First-principles data

Ag₂CuRhCl₆ (#1)
functional: r²SCAN+rVV10
first-neighbor distance r(Cu–Cl): 2.24 Å
first-neighbor distance r(Rh–Cl): 2.33 Å
first-neighbor distance r(Ag–Cl): 2.52 Å

NaBa₄Sb₃O₁₂ (#229)
functional: r²SCAN shifted to the HSE06 gap
direct absorption onset at α = 10 μm⁻¹: 5.08 eV
direct optical absorption coefficient α at λ = 589 nm: 0.00 per μm
photovoltaic efficiency limit of a 0.5 μm film from direct optical transitions: 0.0 %

SrIrN (#131)
functional: r²SCAN
electric field gradient V_zz at Sr: -4.20 ×10²¹ V/m²
η of the EFG at Sr: 0.00
size of the Sr NMR quadrupolar coupling C_Q: 31.0 MHz
highest nuclear quadrupole resonance frequency of strontium: 5.16 MHz
electric field gradient V_zz at N: -4.76 ×10²¹ V/m²
η of the EFG at N: 0.02

Ca₂Pd₄As₃P (#115)
functional: r²SCAN
atomic volume: 18.7 Å³ per atom